1. Rh5HfY4 (No. 123): r2SCAN formation enthalpy -0.9 eV/atom
2. Sn3Y4La2O2 (No. 139), neutral antisite yttrium on the tin sublattice (8-fold site), 33-atom cell: r2SCAN+D3(BJ)-ATM (remark: doubtful: the average over energy may be far from the value at the Fermi level itself, and can even change the other way) DOS near EF (about ±0.4 eV) 0.727 states/eV per atom